DFT results

* w-AlN, Al self-interstitial, in its lowest form at each charge: DD-r2SCAN (remark: not checked against measurements) minimum eigenvalue of the elastic dipole tensor P(q = +3), electron chemical potential at the VBM (positive for a defect that expands the host) 2.7 eV, intermediate principal component of the defect elastic dipole in charge state +3, Fermi energy at the valence-band maximum, positive for a defect that expands the host 4.6 eV, highest elastic dipole principal value for the defect with charge +3, Fermi level at the top of the valence band (expansion positive) 27.2 eV
* bixbyite In₂O₃ (space group Ia-3), Ir atom occupying an In lattice site, in its lowest form at each charge: r2SCAN (remark: the supercell may bias an open shell's anisotropy; not checked against measurements) minimum eigenvalue of the elastic dipole tensor P(q = +1), electron chemical potential at the VBM (positive for a defect that expands the host) -6.0 eV, intermediate principal component of the defect elastic dipole in charge state +1, Fermi energy at the valence-band maximum, positive for a defect that expands the host -5.7 eV, highest elastic dipole principal value for the defect with charge +1, Fermi level at the top of the valence band (expansion positive) -4.3 eV